DFT results

compound  space group  case  functional  remark  result
ZrCu2Ge  P63/mmc  -  MACE-MPA-0 (machine-learned potential)  -  shear modulus (Hill average) 41.69 GPa; Young's modulus (Hill average) 113.8 GPa; elastic constant C11 193.2 GPa; elastic constant C12 148.6 GPa; elastic constant C13 83.54 GPa; elastic constant C33 240.4 GPa
Mg2NH  R-3m  -  HSE06  -  computed smallest direct gap 3.018 eV
TiIrGe  P-6m2  +1.5% [0001] uniaxial strain, lateral dimensions fixed  r²SCAN  -  mean distance to the nearest neighbour 2.588 Å; shortest distance from Ti to its first shell of neighbours 2.854 Å; longest distance from Ti to its first shell of neighbours 2.908 Å
NbW3Mo6  Amm2  -  optB86b-vdW  -  density of states within about 0.4 eV of the Fermi level 0.542 states/eV per atom
Mg2Ge2P3As  C2  -  PBEsol  doubtful  static permittivity 13
LiMgLaPd2  I-4m2  +1.6% [100] uniaxial strain  r²SCAN  -  volume 21 Å³/atom
Y6In2GaP3  C2/m  +0.5% biaxial strain in the (010) plane  r²SCAN  -  longest distance from Y to its first shell of neighbours 3.208 Å; strain normal to the (010) plane -0.334 %
CaHfPt2Al  I-4m2  -  r²SCAN  -  volume 21 Å³/atom
SrCa2AgN  P4/mmm  -  PBEsol  -  bulk modulus 49 GPa
tetragonal scheelite BiVO4  -  under biaxial strain of +2% in the (001) plane  MACE-MPA-0 (machine-learned potential)  -  energy relative to the unstrained cell 6.312 meV/atom; mean in-plane stress, positive in tension 3.694 GPa
Ti2PtPdGa2  P-6m2  -  PBEsol  -  volume 15 Å³/atom
HfSeH2  Pmn21  +1% [100] uniaxial strain  r²SCAN  -  lattice constant a 3.521 Å; lattice constant b 4.999 Å; lattice constant c 5.478 Å; density 8.938 g/cm³; mean distance to the nearest neighbour 2.138 Å; shortest distance from H to its first shell of neighbours 2.000 Å